DFT results

formula	symmetry	system	method	remark	result
single Ru adatom on a single pseudomorphic layer of Co on Cu(111)	-	-	transition-state theory on PBEsol	not checked against measurements; the added element's arrangement is assumed	rate per path of hopping in the easiest direction (25 °C) 8e+10 s⁻¹
HfO₂ (polar orthorhombic Pca2₁) doped with Y on 6.25% of the cation sublattice and charge-balanced by vacancies on 1.56% of O sites	-	zero external stress, one special quasi-random Hf₃₀Y₂O₆₃ cell, domain-wall-free switching with interchange of the spacer and polar layers	HSE06 on r2SCAN+rVV10 geometries	not checked against measurements; may be too low, as this method's own top may lie elsewhere; another path to the same state is lower	switching barrier 53.5 meV per formula unit
slab model of the orthorhombic Pca21 Hf₀.₅Zr₀.₅O₂ (111) surface (free-standing, 5 cation layers)	-	polarization along c, alternating Hf/Zr cation planes, biaxially strained by -1.5%, bare surfaces	one-shot HSE06 on r2SCAN+rVV10 orbitals and geometries	not checked against measurements; the k-mesh can miss a band edge	ionisation energy (polarization's positive face) 5.96 eV; ionisation energy (polarization's negative face) 8.12 eV; electron affinity (polarization's positive face) 1.99 eV; electron affinity (polarization's negative face) 4.15 eV; calculated band gap (counting any surface states) 3.97 eV
Si dangling bond (backed by two N and one O) with added H near the interface of Si4O5N2 on Si(001)	-	within non-crystalline Si₄O₅N₂, 4.1 Å from interface no. 1	r²SCAN	one site in one model; a lower structure may be missing; not checked against measurements	passivation reaction energy (negative if exothermic) exchanging atoms with H2 molecules (Fermi level at mid-gap of Si) -0.63 eV
nitrogen vacancy (V_N) in the vicinity of the Si₂N₂O/Si(001) interface	-	at a depth of 4.6 Å in amorphous Si₂N₂O from interface 2, 3-fold coordinated by Si	TASK	one site in one model; one charge is only metastable; the same calculation in HSE06 missed its lab check	transition level above valence band of Si (+1/0) 1.60 eV; transition level above valence band of Si (+1/-1) 1.20 eV
amorphous Ga2O3	-	O atom (neighbours Ga at 1.84 Å (which has 4 O), Ga at 1.85 Å (4 O), Ga at 1.88 Å (4 O); 3.72 Å from the defect) at an O vacancy holding one H (charge +1; as H on metal; the missing O was bonded to 3 Ga; nearest metals Ga at 1.7 Å, Ga at 1.9 Å, Ga at 2.1 Å, Ga at 3.3 Å and Ga at 3.4 Å)	HSE06 ΔSCF on r2SCAN geometries	not checked against measurements; a learned potential made the glass; without the cell's charged background, about 0.2 eV higher per unit of positive charge	core-level O 1s binding-energy shift (relative to its element's mean in the defect-free film) 0.66 eV
wurtzite-type ZnO with lithium substituted on 4.17% and boron on 4.17% of the cation sites	-	relaxed lattice parameters and positions (zero stress), one Zn₄₄Li₂B₂O₄₈ SQS, no configurational averaging	r2SCAN+rVV10	-	volume per cation site 22.62 Å³; c/a ratio 1.613; mean internal parameter u 0.3790
gas-phase dissociative ionization e⁻ + ScCl2(NHMe) → ScCl(NHMe) + Cl⁺ + 2 e⁻	-	-	B2GP-PLYP-D3(BJ)//ωB97X-D3(BJ)	not checked against measurements	thermochemical threshold energy at 0 K 18.29 eV
the gas-phase dissociation BCl2Br → BClBr + Cl	-	-	CCSD(T)//ωB97X-D3(BJ)	not checked against measurements	bond dissociation energy at 0 K 5.01 eV
one Sn atom on free-standing graphene with a divacancy whose 4 rim atoms are alternately substituted by N and O	-	-	rev-vdW-DF2 on r2SCAN+rVV10 geometries	not checked against measurements	barrier to pass through the sheet from where it lands 2.24 eV
4H-SiC	P6₃mc	defect pair of the fluorine interstitial and the fluorine interstitial, 4H polytype, charge -1, spin 1/2, about Cs symmetry, nucleus: Si with 4 C at 1.85 to 1.89 Å, 4.41 Å from the atom with the most spin	HSE	this charge is never the stable one; the isotropic part lacks core polarization	principal ²⁹Si hyperfine value (smallest in size) -6.77 MHz; principal ²⁹Si hyperfine value (middle in size) -6.82 MHz; principal ²⁹Si hyperfine value (largest in size) -10.2 MHz
cubic Mo₃Si	Pm-3n	silicon vacancy defect	r²SCAN	not checked against measurements; an unusually large prefactor, for which the harmonic approximation is untested	Vineyard attempt frequency 1700 THz
gas-phase dissociative electron attachment e⁻ + NbCl4(NHMe) → NbCl3(NHMe)⁻ + Cl	-	-	PBE0-D3(BJ)//ωB97X-D3(BJ)	not checked against measurements	thermochemical threshold energy at 0 K 1.37 eV
t-Hf₀.₅Zr₀.₅O₂ (space group P42/nmc) co-doped with 6.25% Gd and 6.25% Ga on cation sites plus 3.12% compensating V_O per O site	-	relaxed lattice parameters and positions (zero stress), one Hf₁₄Zr₁₄Gd₂Ga₂O₆₂ SQS, no configurational averaging	GGA-PBEsol	not checked against measurements	shortest edge of the pseudocubic cell 5.071 Å; middle edge of the pseudocubic cell 5.109 Å; longest edge of the pseudocubic cell 5.112 Å
Fd-3m Ge with [As_Ge] = 1.4×10²¹ cm⁻³ (3.12% of lattice sites)	-	periodic dopants in charge state q = 0, undoped lattice parameters from r2SCAN, w/o SOC, CB edge taken as E_c(L)	HSE06 on r2SCAN geometries	not checked against measurements	Fermi level above the conduction band edge (undoped host with as many electrons in rigid bands) 0.520 eV; density of states at the Fermi level (undoped host with as many electrons in rigid bands) 7.2e+21 per eV per cm³
Si	-	manganese interstitial, charge +1, spin 2, about C3v symmetry, nucleus: Mn with 10 Si at 2.40 to 2.78 Å, part of the defect and with the most spin	HSE	transition-metal guests' couplings missed their lab check; the orbital term is left out, and may be large	principal ⁵⁵Mn hyperfine value (smallest in size) -91.7 MHz; principal ⁵⁵Mn hyperfine value (middle in size) -91.7 MHz; principal ⁵⁵Mn hyperfine value (largest in size) -137 MHz; core-polarization part of the isotropic ⁵⁵Mn hyperfine coupling -227 MHz
monoclinic HfO₂	-	interstitial oxygen, charge -1, spin 1/2, about C1 symmetry, nucleus: Hf with 8 O at 2.05 to 2.37 Å, 2.35 Å from the atom with the most spin	PBEsol on HSE06 geometries	this charge is never the stable one	net spin on the atom (in its Voronoi cell) -0.003 electrons
loss of one H atom from adsorbed SiH₄ to the Mo(110) surface, leaving SiH₃* and H*, at a bromine precoverage of 6.2 atoms per nm²	-	1.12 nm² surface supercell	rev-vdW-DF2	this method missed its lab check on clean surfaces' barriers; the clean surface's value is doubtful	energy of the transition state less that on the clean surface, both relative to the gas 1.24 eV
surface reaction Me-amd(ads) + HCOOH(ads) → HMe-amd(ads) + HCOO(ads) on Ru(10-15)	-	HMe-amd: N,N'-dimethylacetamidine, Me-amd: N,N'-dimethylacetamidinate	rev-vdW-DF2	this method missed its lab check	activation barrier from the separately adsorbed reactants 0.68 eV
SiO₂/Si(001) structure after nitridation	-	Si atom (bonded to 3 O at 1.61 to 1.62 Å and 1 S at 2.10 Å; bonded to the added S; 1.7 Å into the amorphous SiO2 from the interface) at an N dangling bond (backed by two Si) with S in place of the N (charge 0; 2.1 Å into the amorphous SiO2 from the interface) in a stack	HSE	one small model of the interface	intrinsic-atomic-orbital (IAO) charge of Si (ground state) 1.58 e
gaseous Al(CH2CHCH2)(C2H5)2	-	10 Pa in 100 Pa of N2	unimolecular rate theory on r2SCAN-D4//PBE0-D3(BJ)	the same calculation in ωB97M-V missed its lab check on main-group rates	log10 of an upper bound on the total one-step unimolecular decomposition rate in s⁻¹ (100 °C) -5.2; log10 of an upper bound on the total one-step unimolecular decomposition rate in s⁻¹ (200 °C) -1.4; log10 of an upper bound on the total one-step unimolecular decomposition rate in s⁻¹ (300 °C) 1.1; log10 of an upper bound on the total one-step unimolecular decomposition rate in s⁻¹ (400 °C) 2.9; temperature at which an upper bound on the total one-step unimolecular decomposition rate reaches 0.01 s⁻¹ 180 °C
initially bare Si0.5Ge0.5(100), with buckled dimers (p(2×2)), after adsorbing 4.9 HCl per nm²	-	removal of one surface atom as SiCl3(g), surface unit cell of 1.23 nm²	rev-vdW-DF2//r2SCAN+rVV10	not checked against measurements; a rebuilt layer, which a real surface needn't reach; an upper bound; one random arrangement of the alloy	removal energy (at the easiest site found, with any ligands taken from the surface) 2.85 eV
sapphire (Al₂O₃)	-	substitutional iron impurity at the aluminum site, overall spin moment 5 μB when the defect charge is 0, 4 μB when it is -1	HSE	-	mass-weighted displacement ΔQ between the charge states (0/-1) 1.05 amu^½ Å; largest displacement of an atom between the charge states (0/-1) 0.10 Å
pseudomorphic Ir/Mo(100)	-	-	RPBE	the same calculation in r2SCAN+rVV10 missed its lab check on wetting	energy per atom to add monolayer 1 from the unstrained bulk metal (negative if it wets) -0.57 eV; energy per atom to add monolayer 2 from the unstrained bulk metal 0.75 eV; energy per atom to add monolayer 3 from the unstrained bulk metal 0.56 eV; change in surface energy from the first monolayer, against the bulk metal -0.91 J/m²; binding energy per atom of the first monolayer against free atoms (positive if bound) 7.10 eV; energy per atom to bury the first monolayer under the substrate's top layer 0.81 eV